Simulation summary

Q: What does DFT (r2SCAN) give for the ordered W0.75Mo0.25 (100) surface (P4/nmm) (7.9 Å thick) (remark: doubtful: the cells may differ in a second way, such as a distortion that only some of them made, so their differences needn't come from the stated change)?
A: The E_surf is 4.2 J m-2.

Q: What does LAK give for a vanadium-for-tantalum substitution in hexagonal tantalum diboride (on 1 of 8 sublattice sites) (remark: doubtful: it includes the strain energy of another functional's geometry)?
A: The substitution energy is -0.3 eV.

Q: What does DFT (PBEsol) give for an In_Tl center in Hf2TlC MAX phase (on 1 of 8 sublattice sites)?
A: The substitution energy is -0.3 eV.

Q: What does HSE06+D3(BJ) give for a neutral V_Sn center (site 1 of 2) in Sn2WMoS8 (P3m1) (cell size N_atoms = 36)?
A: The theoretical HOMO-LUMO energy gap ΔEHL is 0.000 eV.

Q: What does HSE06+D3(BJ) give for ordered Hf0.75Ti0.25Se2 (P2/m)?
A: The DOS within ~0.4 eV of EF is 0.024 states/eV per atom.

Task: estimate the hybrid DFT (HSE06) result for a neutral V_Ag center (site 3 of 3) in Ca2Ag4ZnGa3 (P-4m2) (cell size N_atoms = 30).
Answer: DOS within ~0.4 eV of EF 0.393 states/eV per atom

Q: What does DFT (r2SCAN) give for an In_Zn center in zinc silicate phase II (on 1 of 12 sublattice sites)?
A: The substitution energy is 1.8 eV.

Q: What does DFT (r2SCAN) give for Ti3TaIn2C2 (P3m1)?
A: The enthalpy of formation is -0.8 eV/atom.

Task: estimate the DFT (PBEsol) result for the (110) surface of ScFeIrRh (F-43m) (6.5 Å film).
Answer: DOS within ~0.2 eV of EF 0.904 states/eV per atom, degree of spin polarisation around EF -11.02 % and maximum local spin moment 3.080 Bohr magnetons

Q: What does vdW-DF2 give for the NiCuAl2 (110) surface (Fm-3m) (4.1 Å thick) (remark: doubtful)?
A: The DOS within ~0.2 eV of EF is 0.320 states/eV per atom.

Task: estimate the vdW-DF-cx result for TlPb5Sn2S4Se4 (P-1) (distant pair) (remark: doubtful: it includes the strain energy of another functional's geometry).
Answer: defect pairing energy (negative when pairing is favourable) -0.073 eV

Q: What does DFT (r2SCAN) give for a Zr_Hf center in HfTi3Nb2N6 (P4/mmm) (on 1 of 4 sublattice sites)?
A: The DOS within ~0.4 eV of EF is 0.412 states/eV per atom.